DFT results

crystal & space group & method & N(E) within ~0.4 eV of E$_F$ [states/eV per atom] \\
\hline
trigonal Sn$_4$Te$_5$ & No. 164 & HSEsol & 0.408 \\